We ran rev-vdW-DF2 on a 2D sheet of ordered GaSe<sub>0.5</sub>S<sub>0.5</sub> in R3m, no. 160 (thickness of 2 layers) and found that its electron effective mass is 0.18 m_0.
We ran PBEsol on Fe4Pt3Ni7 in P4/mmm and found that its elastic stiffness constant C<sub>13</sub> is 182.8 GPa, its elastic stiffness constant C<sub>33</sub> is 295.5 GPa, its elastic stiffness constant C<sub>44</sub> is 125.5 GPa, its maximum local spin moment is 2.715 μB and its isotropic Poisson ratio (VRH) is 0.312.
We ran HISS on the neutral Cr vacancy (V<sub>Cr</sub>) in a sheet of Cr<sub>2</sub>PdTe<sub>6</sub> (supercell of 36 atoms) (remark: doubtful: this k-mesh is coarse for a metal) and found that its work function is 5.5 eV.
When a neutral Ti-on-Ru antisite defect (Ti<sub>Ru</sub>) (next to 4 Al, 1 Nb and 3 Ti) in Ti<sub>2</sub>NbRu<sub>6</sub>Al<sub>3</sub> in C2/m, no. 12 (24-site supercell, all Δμ = 0 relative to the elemental phases) is calculated with HSE06 (remark: doubtful: it includes the strain energy of another functional's geometry), the formation energy is 0.8 eV.
When Zr substituting for Nb in 1T-NbTe2 in P-3m1 (1 in 9) is calculated with HSE06+D3(BJ) (remark: doubtful: it includes the strain energy of another functional's geometry), the ΔE<sub>sub</sub> is -1.6 eV.
We ran r2SCAN+D3(BJ) on Si incorporated on the Sb sublattice (Si<sub>Sb</sub>) in AuInSb in F-43m, no. 216 (sublattice concentration 1/8) (remark: doubtful) and found that its electronic DOS in a window of about ±0.4 eV centered on the Fermi energy is 0.464 states/eV per atom.
We ran rVV10 on NbVSe<sub>4</sub> in C2/m, no. 12 and found that its cell volume per atom is 22 Å³ per atom.
When HfMn<sub>2</sub>Ga<sub>5</sub> in C2/m, no. 12 is calculated with PBEsol+DMFT, the maximum PM-phase persistent d-shell moment is 2.728 μB and the maximum instantaneous local moment of a d shell is 3.094 μB.
We ran HSE06 on Tl2HgSnTe4 in I-42m and found that its a is 8.624 Å, its cell parameter along the c axis is 7.286 Å, its density ρ is 7.590 g/cm³, its average nearest-neighbor distance is 2.999 Å and its shortest interatomic distance d<sub>min</sub> is 2.774 Å. In the lab, Tl2HgSnTe4 (I-42m) shows a = 8.397, c = 7.157 Å (tetragonal).
We ran mBJ on O incorporated on the F sublattice (O<sub>F</sub>) in B2 potassium fluoride (sublattice concentration 1/16) and found that its net spin magnetization integrated over the cell is 1 μB and its maximum local spin moment is 0.899 μB.
When the (100) surface of MnNi<sub>4</sub>Ge in C2/m, no. 12 (11.2 Å thick film) is calculated with r²SCAN, the E<sub>surf</sub> is 2.2 J/m^2.
When the (100) surface of CdZnO2 in Pna21 (11.8 Å film) is calculated with optPBE-vdW (remark: doubtful: it includes the strain energy of another functional's geometry), the E<sub>surf</sub> is 1.0 J/m^2.
When the (110) surface of RhPdZnAl in P4mm (4.3 Å film) is calculated with LDA, the work function is 5.0 eV.
When Ge incorporated on the Al sublattice (Ge<sub>Al</sub>) (next to 6 Al and 6 Rh) in Rh<sub>2</sub>Al<sub>5</sub> in P6<sub>3</sub>/mmc, no. 194 (sublattice concentration 1/20) is calculated with r²SCAN, the a is 7.908 Å, the cell parameter along the c axis is 7.825 Å, the average distance from the dopant site to its 12 nearest neighbors is 2.665 Å and the change in average atomic volume is 0.105 %.
When Au<sub>2</sub>In in I4/mcm, no. 140 is calculated with HSE06, the calculated E<sub>gap</sub> is 0.0 eV.
We ran PET-MAD-S 1.6 (machine-learned potential) on the (101) surface of Rh<sub>5</sub>Zn<sub>4</sub>Si in P4/mmm, no. 123 (11.6 Å thick film) and found that its E<sub>surf</sub> is 2.1 J/m^2.
We ran PBEsol+DMFT on a 2D sheet of HfTi<sub>2</sub>Te<sub>6</sub> in P-31m, no. 162 (1 monolayer) and found that its maximum PM-phase persistent d-shell moment is 0.135 μB, its maximum instantaneous local moment of a d shell is 1.520 μB and its quasiparticle mass enhancement is 1.142.
We ran LDA on Ta5Nb2N7 in P-6m2 (remark: doubtful: it includes the strain energy of another functional's geometry) and found that its heat of formation is -1.5 eV/atom.
We ran PBEsol on LiLuSTe in P3m1, no. 156 and found that its heat of formation is -1.5 eV/atom.
We ran LDA on FeCoPBr in Pmm2, no. 25 (remark: doubtful: it includes the strain energy of another functional's geometry) and found that its heat of formation is -0.2 eV/atom.
When the (100) surface of BaMgPtGe<sub>2</sub> in I-4m2, no. 119 (6.6 Å thick film) is calculated with HSE03 (remark: doubtful: it includes the strain energy of another functional's geometry), the E<sub>surf</sub> is 0.9 J/m^2.
When a (100) film of Mg2Ag2In (about 8 Å thick (on the ordered crystal's own axes)) is calculated with SCAN+rVV10, the calculated E<sub>gap</sub> is 0.0 eV.
When BiSb<sub>3</sub>SeTe<sub>5</sub> in Imm2, no. 44 is calculated with r²SCAN, the electronic DOS in a window of about ±0.4 eV centered on the Fermi energy is 0.556 states/eV per atom.
We ran HISS on the (10-10) surface of Mg<sub>2</sub>Ir<sub>3</sub>Sb in P-3m1, no. 164 (11.5 Å thick film) (remark: doubtful: it includes the strain energy of another functional's geometry) and found that its E<sub>surf</sub> is 1.7 J/m^2.